First-principles data

## low-density amorphous structure of InGaZnO₄ at 5.24 grams per cubic centimetre, O atom (bonded to 2 Ga and 1 Zn; 2.57 Å from the defect) at interstitial H (charge -1; as a hydroxyl; nearest metals Ga at 2.4 Å, Zn at 2.5 Å, Ga at 2.6 Å, Zn at 2.6 Å and Zn at 3.0 Å)
r2SCAN results
remark: such values missed their lab check; a learned potential made the glass; metals trap two of the electrons, and in HSE06 such forms are almost never as stable as charge +1; includes a lasting rearrangement of the glass
electric quadrupole coupling constant C_Q of the O-17 nucleus: 4.68 MHz
η (EFG): 0.72